Ir3LaSi2 (Imma)
functional: PBE
modulus of rigidity (G): 99.3 GPa
Young modulus: 254 GPa

PaAl3 (I4/mmm)
functional: r2SCAN
modulus of rigidity (G): 54 GPa
Young modulus: 135 GPa

ordered Na0.5Li0.5BeN (P2/c)
functional: r2SCAN+rVV10
modulus of rigidity (G): 25 GPa
Young modulus: 62 GPa

GaNi3Sc2Si4 (Ibam)
functional: r2SCAN
modulus of rigidity (G): 67 GPa
Young modulus: 174 GPa

VCo2B4 (P42/mmc)
functional: r2SCAN
modulus of rigidity (G): 212 GPa
Young modulus: 518 GPa

Pd2RhEu2Si3 (Amm2)
functional: r2SCAN
modulus of rigidity (G): 39 GPa
Young modulus: 104 GPa

La3Ga (Pm-3m)
functional: r2SCAN
modulus of rigidity (G): 17 GPa
Young modulus: 44 GPa

MoEuN3 (Pm-3m)
functional: PBE
modulus of rigidity (G): 103 GPa
Young modulus: 265 GPa

CuNa2As (Cmcm)
functional: r2SCAN
modulus of rigidity (G): 21 GPa
Young modulus: 52 GPa

CuPtDyGe2 (P4/nmm)
functional: PBE
modulus of rigidity (G): 35.7 GPa
Young modulus: 97 GPa

TcNdB2O8 (C2)
functional: r2SCAN+rVV10
modulus of rigidity (G): 26 GPa
Young modulus: 62 GPa

AuNa2Sb (Cmcm)
functional: r2SCAN+rVV10
modulus of rigidity (G): 16 GPa
Young modulus: 41 GPa